DFT results

| formula | case | functional | lowest net Hirshfeld spin on a single-atom hydrogen ligand of the zirconium center | max. Hirshfeld spin on one terminal H atom at the central Zr |
|---|---|---|---|---|
| gaseous ZrCpH3⁻ | doublet, anion of: (cyclopentadienyl)trihydridozirconium | ωB97X-D3(BJ) | 0.01 | 0.02 |